First-principles data

compound; case; theory; remark; ionization potential [eV]
TiPt₂S₂Se₄; 2D sheet; DFT-PBEsol; doubtful; 5.47
tungsten ditelluride (WTe₂); 2D sheet, strained -0.5% along both in-plane axes; optB86b-vdW; -; 4.84
cadmium chloride (CdCl₂); 2D sheet; rSCAN; -; 8.42
BiInS3; sheet; PBE+D3(BJ); doubtful; 6.22
germanium selenide (GeSe); 2D sheet, using the GeTe cell parameters; DFT-PBE; -; 5.25
HfSSe; 2D sheet; DFT-PBE; -; 5.81
Sn₂SO; 2D sheet, strained +2% along both in-plane axes; DFT-PBEsol; doubtful; 5.24
Pt₃SeS₅; 2D sheet; RPBE; doubtful; 6.10
ReMoS₄; 2D sheet; DFT-PBE; -; 4.69
Bi2S3; sheet, +2% biaxial strain in its plane; DFT-r2SCAN; -; 6.72
tin monoxide (SnO); 2D sheet; DFT-PBEsol; -; 5.45
tin diselenide (SnSe₂); 2D sheet; DFT-r2SCAN; -; 6.38
ordered HfS₀.₅Se₁.₅; 2D sheet; SCAN; -; 6.03
TiS2; sheet, on the lattice of SnS2; DFT-HSE06; -; 6.86
WPCl; 2D sheet; DFT-HSE06; doubtful; 6.88
ZrSSe; 2D sheet, strained +0.5% along both in-plane axes; DFT-HSE06; doubtful; 6.35